Computed values

## orthorhombic Rh2Ir3Pt2 in Cmmm
r2SCAN results
field gradient Vzz (Rh): 2.07 ×10²¹ V/m²
field gradient's asymmetry (Rh): 0.41

## tetragonal Mg30AlVO32 in P4/mmm
r2SCAN+U results
field gradient Vzz (Al): -4.73 ×10²¹ V/m²
field gradient's asymmetry (Al): 0.00
quadrupole coupling size (Al): 16.8 MHz
highest NQR line (Al): 5.03 MHz
field gradient Vzz (V): 0.85 ×10²¹ V/m²
field gradient's asymmetry (V): 0.00

## NiPSe in Pmn21
r2SCAN results
field gradient Vzz (Se): -18.1 ×10²¹ V/m²
field gradient's asymmetry (Se): 0.86

## trigonal FrCaBiCl6 in P312
r2SCAN+rVV10 results
field gradient Vzz (Fr): -7.44 ×10²¹ V/m²
field gradient's asymmetry (Fr): 0.00
field gradient Vzz (Ca): 0.103 ×10²¹ V/m²
field gradient's asymmetry (Ca): 0.00
quadrupole coupling size (Ca): 0.102 MHz
highest NQR line (Ca): 0.022 MHz

## Ti3PtN in Pm-3m
r2SCAN results
field gradient Vzz (Ti): -7.76 ×10²¹ V/m²
field gradient's asymmetry (Ti): 0.00
quadrupole coupling size (Ti): 46.3 MHz
highest NQR line (Ti): 9.93 MHz
field gradient Vzz (Pt): 0.00 ×10²¹ V/m²
field gradient Vzz (N): 0.00 ×10²¹ V/m²

## monoclinic La3Ga2Ge4 in C2/m
r2SCAN results
field gradient Vzz (Ga): -3.53 ×10²¹ V/m²
field gradient's asymmetry (Ga): 0.13
quadrupole coupling size (Ga): 14.6 MHz
highest NQR line (Ga): 7.32 MHz

## orthorhombic ScCu3Si2 in Immm
r2SCAN results
field gradient Vzz (Sc): -2.16 ×10²¹ V/m²
field gradient's asymmetry (Sc): 0.43
quadrupole coupling size (Sc): 11.5 MHz
highest NQR line (Sc): 2.42 MHz

## Hf4TlInC2 in P-6m2
r2SCAN results
field gradient Vzz (C): 0.21 ×10²¹ V/m²
field gradient's asymmetry (C): 0.00